[ωB97X-D3(BJ)] gaseous Fe(CO)4(PH3)⁺, doublet, cation of: tetracarbonyl(phosphine)iron: largest angle subtended at Fe by C and P = 165 deg